Computed values

Calculations on an In atom (bonded to 6 O at 2.11 to 2.58 Å) in amorphous In2O3 (defect-free, quenched sample 5) with HSE06 on r2SCAN geometries (remark: such values missed their lab check, which had only other elements; a learned potential made the glass) yield a nuclear quadrupole interaction constant C_Q(¹¹⁵In) of 226 MHz.
With HSE06 on r2SCAN geometries, we obtain for an In atom (bonded to 5 O; to 6 O without the defect; 2.25 Å from the defect) at an O vacancy with one H 2.9 Å away (charge -1; as H on metal; the missing O was bonded to 1 In and 2 Ga; the metals nearest to the vacant site are Ga at 1.4 Å, Ga at 1.6 Å, In at 2.2 Å, Ga at 2.8 Å and Ga at 3.5 Å) in amorphous InGaZnO_x (In/Ga/Zn molar ratio 2/3/1) (remark: such values missed their lab check, which had only other elements; a learned potential made the glass; metals trap two of the electrons, and in HSE06 such forms are almost never as stable as charge +1) a nuclear quadrupole interaction constant C_Q(¹¹⁵In) of 324 MHz.
With DFT (r2SCAN), we obtain for an In atom (bonded to 6 O at 2.15 to 2.20 Å) in amorphous indium-gallium oxide (2:1 In:Ga) (defect-free, quenched sample 6) (remark: such values missed their lab check, which had only other elements; a learned potential made the glass; the sign means little, as η is near 1) a nuclear quadrupole interaction constant C_Q(¹¹⁵In) of -65 MHz and an EFG asymmetry parameter η of 0.90.
With LAK on r2SCAN geometries, we obtain for an In atom (bonded to 4 O; to 5 O without the defect; 3.39 Å from the defect) at an O vacancy (charge +2; the missing O was bonded to 2 In and 1 Zn; nearest metals Zn at 2.1 Å, In at 2.5 Å, In at 2.5 Å, Zn at 2.6 Å and In at 3.4 Å) in amorphous In-Zn oxide (In:Zn = 5:1) (remark: such values missed their lab check, which had only other elements; a learned potential made the glass; the sign means little, as η is near 1) a nuclear quadrupole interaction constant C_Q(¹¹⁵In) of 152 MHz.
Calculations on an In atom (neighbours O at 2.09, 2.09, 2.15, 2.17 and 2.19 Å; H at 1.92 Å; nearest metal In at 3.02 Å; 1.92 Å from the defect) at interstitial H (charge -1; as H on metal; nearest metals In at 1.9 Å, In at 1.9 Å, In at 2.4 Å, In at 3.1 Å and In at 3.2 Å) in amorphous indium-gallium oxide (3:1 In:Ga) with LAK on r2SCAN geometries (remark: such values missed their lab check, which had only other elements; a learned potential made the glass; usually not the lowest form at this charge) yield a nuclear quadrupole interaction constant C_Q(¹¹⁵In) of -141 MHz and an EFG asymmetry parameter η of 0.54.
Calculations on an In atom (with a share of the trapped electrons; neighbours O at 2.18, 2.18 and 2.21 Å; nearest metal Zn at 2.76 Å; 2.22 Å from the defect) at an O vacancy (charge 0; the missing O was bonded to 1 In and 3 Zn; nearest metals Zn at 1.9 Å, In at 2.2 Å, Zn at 2.3 Å, Zn at 2.3 Å and In at 3.3 Å) in amorphous indium-zinc oxide (2:1 In:Zn) with DFT (r2SCAN) (remark: such values missed their lab check, which had only other elements; a learned potential made the glass; includes a lasting rearrangement of the glass) yield a nuclear quadrupole interaction constant C_Q(¹¹⁵In) of -242 MHz and an EFG asymmetry parameter η of 0.73.
Calculations on an In atom (bonded to 5 O; 3.60 Å from the defect) at an O vacancy holding one H (charge -1; as H on metal; the missing O was bonded to 1 In and 3 Ga; nearest metals In at 1.5 Å, Ga at 1.7 Å, Ga at 2.1 Å, Ga at 2.7 Å and Ga at 3.0 Å) in amorphous In-Ga oxide (In:Ga = 1:1) with DFT (r2SCAN) (remark: such values missed their lab check, which had only other elements; a learned potential made the glass; metals trap two of the electrons, and in HSE06 such forms are almost never as stable as charge +1; includes a lasting rearrangement of the glass) yield a nuclear quadrupole interaction constant C_Q(¹¹⁵In) of 350 MHz and an EFG asymmetry parameter η of 0.30.
Calculations on an In atom (bonded to 6 O; 3.01 Å from the defect) at interstitial H (charge +1; as a hydroxyl; nearest metals Zn at 2.3 Å, Zn at 2.4 Å, Zn at 2.5 Å, Ga at 2.6 Å and In at 2.9 Å) in amorphous InGaZnO4 (cooled at 3 K/ps) with LAK on r2SCAN geometries (remark: such values missed their lab check, which had only other elements; a learned potential made the glass; includes a lasting rearrangement of the glass) yield a nuclear quadrupole interaction constant C_Q(¹¹⁵In) of 176 MHz.
Calculations on an In atom (with a share of the trapped electrons; neighbours O at 2.15, 2.17, 2.20, 2.21 and 2.39 Å; nearest metal In at 2.87 Å; 6.51 Å from the defect) at interstitial H (charge -1; as a hydroxyl; nearest metals Ga at 2.4 Å, Ga at 2.4 Å, In at 3.0 Å, In at 3.0 Å and Zn at 3.3 Å) in amorphous InGaZnO_x (In/Ga/Zn molar ratio 3/1/1) with DFT (r2SCAN) (remark: such values missed their lab check, which had only other elements; a learned potential made the glass; metals trap two of the electrons, and in HSE06 such forms are almost never as stable as charge +1; includes a lasting rearrangement of the glass) yield a nuclear quadrupole interaction constant C_Q(¹¹⁵In) of -108 MHz and an EFG asymmetry parameter η of 0.60.
With HSE06 on r2SCAN geometries, we obtain for an In atom (bonded to 6 O at 2.03 to 2.39 Å) in amorphous InGaZnO_x (In/Ga/Zn molar ratio 4/1/1) (defect-free, quenched sample 6) (remark: such values missed their lab check, which had only other elements; a learned potential made the glass) a nuclear quadrupole interaction constant C_Q(¹¹⁵In) of -382 MHz.
With LAK on r2SCAN geometries, we obtain for an In atom (neighbours O at 2.10, 2.14, 2.14 and 2.21 Å; H at 1.80 Å; nearest metal In at 3.32 Å; 1.8 Å from the defect) at an O vacancy with one H 3.1 Å away (charge -1; as H on metal; the missing O was bonded to 4 In; the metals nearest to the vacant site are In at 1.7 Å, In at 1.9 Å, In at 2.2 Å, In at 3.1 Å and In at 3.7 Å) in amorphous InGaZnO_x (In/Ga/Zn molar ratio 10/1/1) (remark: such values missed their lab check, which had only other elements; a learned potential made the glass; it may ionize in a larger cell; metals trap two of the electrons, and in HSE06 such forms are almost never as stable as charge +1) a nuclear quadrupole interaction constant C_Q(¹¹⁵In) of -156 MHz and an EFG asymmetry parameter η of 0.75.
With DFT (r2SCAN), we obtain for an In atom (bonded to 6 O at 2.08 to 2.30 Å) in amorphous InGaZnO_x (In/Ga/Zn molar ratio 2/1/3) (defect-free, quenched sample 6) (remark: such values missed their lab check, which had only other elements; a learned potential made the glass) a nuclear quadrupole interaction constant C_Q(¹¹⁵In) of -247 MHz and an EFG asymmetry parameter η of 0.45.
With HSE06 on r2SCAN geometries, we obtain for an In atom (with a share of the trapped electrons; neighbours O at 2.14, 2.17, 2.22 and 2.37 Å; nearest metal Zn at 2.55 Å; 3.0 Å from the defect) at an O vacancy holding one H (charge -1; as H on metal; the missing O was bonded to 4 Zn; nearest metals Zn at 1.9 Å, Zn at 1.9 Å, Zn at 2.0 Å, Zn at 2.5 Å and In at 3.0 Å) in amorphous In-Zn oxide (In:Zn = 1:5) (remark: such values missed their lab check, which had only other elements; a learned potential made the glass; it may ionize in a larger cell; metals trap two of the electrons, and in HSE06 such forms are almost never as stable as charge +1) a nuclear quadrupole interaction constant C_Q(¹¹⁵In) of -323 MHz and an EFG asymmetry parameter η of 0.31.
Calculations on an In atom (bonded to 5 O; 3.92 Å from the defect) at an O vacancy with one H 2.2 Å away (charge -1; as H on metal; the missing O was bonded to 2 In and 1 Zn; the metals nearest to the vacant site are In at 1.6 Å, In at 1.8 Å, Zn at 2.3 Å, In at 3.2 Å and In at 3.3 Å) in amorphous indium-zinc oxide (1:1 In:Zn) with HSE06 on r2SCAN geometries (remark: such values missed their lab check, which had only other elements; a learned potential made the glass; the structure isn't a minimum in HSE06; it may ionize in a larger cell; metals trap two of the electrons, and in HSE06 such forms are almost never as stable as charge +1) yield a nuclear quadrupole interaction constant C_Q(¹¹⁵In) of -214 MHz.
With HSE06 on r2SCAN geometries, we obtain for an In atom (bonded to 6 O; 3.98 Å from the defect) at interstitial H (charge -1; as H on metal; nearest metals Zn at 1.7 Å, Zn at 1.7 Å, Ga at 2.6 Å, Ga at 3.0 Å and Zn at 3.6 Å) in amorphous InGaZnO_x (In/Ga/Zn molar ratio 1/3/2) (remark: such values missed their lab check, which had only other elements; a learned potential made the glass; usually not the lowest form at this charge) a nuclear quadrupole interaction constant C_Q(¹¹⁵In) of 284 MHz.